Calculated properties

[HSE06] Li2PrTbO2Se2 (space group P4mm) (remark: 4f levels left out): theoretical band gap = 3.51 eV
[HSE06] monoclinic Ag2Mn3S6 (space group #12): theoretical band gap = 0.00 eV
[r2SCAN] monoclinic RaGd2Si3O10 (space group #11): theoretical band gap = 5.02 eV
[HSE06] orthorhombic Ca2PdGe (space group #38): theoretical band gap = 0.00 eV
[r2SCAN] tetragonal BaCa2LaRu (space group #123): theoretical band gap = 0.00 eV
[HSE06] orthorhombic C6H9FO4 (space group #19): theoretical band gap = 5.98 eV
[HSE06] Ba2LaFeO6 (space group Fm-3m): theoretical band gap = 2.66 eV
[HSE06] rhombohedral Cs4La3PaSe8 (space group #166): theoretical band gap = 0.00 eV
[HSE06] monoclinic C19H18N2O (space group #9): theoretical band gap = 2.75 eV
[r2SCAN] tetragonal La2AuZn4Al3 (space group #115): theoretical band gap = 0.00 eV
[HSE06] monoclinic MgSe2 (space group #12): theoretical band gap = 0.57 eV
[r2SCAN] orthorhombic Mg2NbRh2 (space group #65): theoretical band gap = 0.00 eV
[HSE06] AgSb2TeSe3 (space group R-3m): theoretical band gap = 0.00 eV
[HSE06] PaCm2O6 (space group Immm): theoretical band gap = 0.00 eV
[HSE06] monoclinic RaAs3 (space group #12): theoretical band gap = 0.17 eV
[HSE06] K2Zn2BiAs (space group P-6m2): theoretical band gap = 0.00 eV